Calculated properties

1. magnesium metagermanate (MgGeO$_{3}$) [C2/m], (100)-oriented surface, 16.0 Å film: PBEsol IP 6.63 eV
2. Ta$_{2}$WVO$_{8}$ [P2/m]: LDA theoretical density 9.281 g/cc, mean nearest-neighbour (NN) spacing 1.960 Å, a 4.784 Å, cell parameter along the b axis 2.835 Å, c lattice constant 9.561 Å, lattice angle β of the conventional cell 90.30 deg
3. WCrO6 [Pm]: rVV10 (remark: doubtful) a 3.928 Å, cell parameter along the b axis 3.614 Å, c lattice constant 7.133 Å, theoretical density 5.592 g/cc, mean nearest-neighbour (NN) spacing 1.728 Å, average nearest-neighbor distance around Cr (CN = 5) 1.864 Å
4. AuSbTe$_{2}$ (11$\bar{2}$0) [R3m], 8.3 Å film: PBEsol surface energy per unit area 0.49 J/m²
5. orthorhombic gadolinium scandate (001), 8.2 Å film: PBEsol IP 5.77 eV
6. Ru2Pt [C2/m], (110) surface, 10.4 Å film: SevenNet-l3i5 (machine-learned potential) surface energy per unit area 2.39 J/m²
7. LiLaSb2 [P4/nmm]: vdW-DF-cx (remark: doubtful: it includes the strain energy of another functional's geometry) ΔH$_{f}$ -0.91 eV per atom
8. CdHgZn2S4 [P3m1], Mn substituting for Zn (site 2 of 2), 1 in 8: r2SCAN energy of substitution -0.35 eV
9. FeCoNi [Imm2]: LDA a 2.400 Å, cell parameter along the b axis 3.487 Å, c lattice constant 7.335 Å, theoretical density 9.385 g/cc, mean nearest-neighbour (NN) spacing 2.400 Å, minimum interatomic distance 2.400 Å
10. Cu2STe [P4mm], sheet, 4 layers: LDA calculated energy band gap 0.00 eV
11. InGa2AlO6 [R3], Zn substituting for In, 1 in 4: PBE largest on-site spin moment 0.080 μB
12. Cu$_{3}$In$_{2}$AlO$_{6}$ (100) [C2/m], 14.3 Å film: LDA E$_{vac}$ − E$_{CBM}$ 6.02 eV
13. HfZrCN (11$\bar{2}$0) [P3m1], 6.4 Å film: PBE surface energy per unit area 2.70 J/m²
14. GeSiO$_{4}$ (100) [C2/m], 13.1 Å film: r2SCAN E$_{vac}$ − E$_{CBM}$ 5.48 eV
15. Nb$_{2}$AsP [Imm2], germanium-for-arsenic substitution, 20% Ge: PBE (remark: doubtful) DOS near E$_{F}$ (about ±0.4 eV) 0.347 states/eV per atom
16. MgSiN2 [P3m1], (11-20) surface, 4.7 Å film: r2SCAN IP 5.32 eV